Simulation summary

orthorhombic Al1 B2 Ga1 N4 in Amm2, -0.8% biaxial strain in the (001) plane | PBEsol+D3(BJ) | computed smallest direct gap 3.159 eV
hexagonal C3 Ca3 Se1 in P-6m2 | SG4 | computed smallest direct gap 1.889 eV